We ran r2SCAN on an In atom (bonded to 6 O; 3.70 Å from the defect) at an O vacancy holding two H (charge +2; as one H on metal and a hydroxyl; the missing O was bonded to 2 In and 1 Ga; nearest metals Ga at 1.9 Å, In at 2.0 Å, In at 2.3 Å, Ga at 3.3 Å and Zn at 3.6 Å) in amorphous InGaZnO4 (cooled at 3 K/ps) (remark: not checked against measurements; a learned potential made the glass; without the cell's charged background, about 0.2 eV higher per unit of positive charge; with the core hole its sign may differ) and found that its initial-state In 1s core-level binding energy shift relative to the In average in the defect-free film is -0.09 eV and its change in the atom's initial-state In 1s binding energy on introducing the defect is -0.10 eV.